{"formula": "Cd2Zn2SeS3", "sg": "C2", "xc": "DFT (PBEsol)", "lowest zone-centre optic mode frequency (negative when imaginary) [1/cm]": 58.86}
{"formula": "Mg2HfZr3In6", "sg": "I4mm", "xc": "PET-OMAD-S (machine-learned potential)", "lowest zone-centre optic mode frequency (negative when imaginary) [1/cm]": 48.33}
{"formula": "B27 TiSi", "case": "-0.8% (100) biaxial strain", "xc": "DFT (r2SCAN)", "lowest zone-centre optic mode frequency (negative when imaginary) [1/cm]": 176.2}
{"formula": "AgBSe2", "sg": "Cc", "case": "at 4 GPa", "xc": "DFT (r2SCAN)", "lowest zone-centre optic mode frequency (negative when imaginary) [1/cm]": 32.84}
{"formula": "tetragonal yttrium iron zinc carbide (Y2FeZnC)", "sg": "#123", "case": "+3.6% [110] uniaxial strain, lateral dimensions fixed", "xc": "PET-OMat-S (machine-learned potential)", "lowest zone-centre optic mode frequency (negative when imaginary) [1/cm]": 47.48}
{"formula": "cubic Ga4As3Bi", "sg": "#215", "xc": "GFN1-xTB (tight binding)", "lowest zone-centre optic mode frequency (negative when imaginary) [1/cm]": 41.40}
{"formula": "rhombohedral GePbC3", "sg": "#166", "xc": "rev-vdW-DF2", "lowest zone-centre optic mode frequency (negative when imaginary) [1/cm]": -105.4}
{"formula": "tetragonal potassium lithium mercury sulfide (KLiHgS2)", "sg": "#119", "xc": "DFT (LDA)", "lowest zone-centre optic mode frequency (negative when imaginary) [1/cm]": 73.37}
{"formula": "cubic MnAu2Ga intermetallic", "sg": "#225", "case": "uniaxial strain ∥ [110]: -1.2%", "xc": "DFT (PBEsol)", "lowest zone-centre optic mode frequency (negative when imaginary) [1/cm]": 78.67}
{"formula": "monoclinic ScRhAu4 intermetallic", "sg": "#12", "xc": "DFT (PBEsol)", "lowest zone-centre optic mode frequency (negative when imaginary) [1/cm]": 53.90, "electron-phonon coupling strength λ": 0.291, "electron mean free path at room temperature [nm]": 8.329}
{"formula": "orthorhombic lanthanum gallium germanide (La2Ga3Ge)", "sg": "#25", "xc": "PET-MAD-S 1.6 (machine-learned potential)", "lowest zone-centre optic mode frequency (negative when imaginary) [1/cm]": -90.95}
{"formula": "ZnSiAs2", "sg": "R3m", "case": "at 6 GPa", "xc": "DFT (LDA)", "lowest zone-centre optic mode frequency (negative when imaginary) [1/cm]": 50.05}
{"formula": "tetragonal Al2TeSe4", "sg": "#87", "xc": "DFT (PBEsol)", "lowest zone-centre optic mode frequency (negative when imaginary) [1/cm]": 92.72, "mean clamped-ion dielectric constant": 9.591, "lattice thermal conductivity at room temperature, averaged over x, y and z [W/mK]": 4.222, "lattice thermal conductivity perpendicular to the c axis at room temperature [W/mK]": 3.625, "lattice thermal conductivity κ_L along c at room temperature [W/mK]": 5.418, "isotopically pure lattice thermal conductivity κ_pure at room temperature, averaged over x, y and z [W/mK]": 4.335}
{"formula": "tetragonal Cs2ZnSiTe4", "sg": "#121", "xc": "hybrid DFT (HSE06)", "lowest zone-centre optic mode frequency (negative when imaginary) [1/cm]": 31.60}
{"formula": "2H-BaNiO3", "sg": "P63/mmc", "xc": "HISS+SOC", "lowest zone-centre optic mode frequency (negative when imaginary) [1/cm]": 14.37}
{"formula": "tetragonal calcium nickel silver silicide (CaNiAgSi2)", "sg": "#119", "xc": "DFT (r2SCAN)", "lowest zone-centre optic mode frequency (negative when imaginary) [1/cm]": 113.5}